r2SCAN on r2SCAN+rVV10 geometries gives a surface Ti atom (bonded to 2 H and 8 Si, and to C of the adsorbate; level with the adsorbate-free surface's top heavy atom) beside reacted Sn(NMe2)4 (split into C2H6NSn (on Si and Ti), 2 × C2H6N (on Ti) and C2H6N (on Si)) on clean C54-TiSi₂(001) (coverage 0.64 per nm²) (remark: the thin slab distorts; the surface is metastable, as it has a lower form; other products may be lower) a Bader effective charge of titanium in the ground state of 1.25 e and a final-state partial charge on Ti from Bader analysis, including the charge of the core hole of 0.85 e.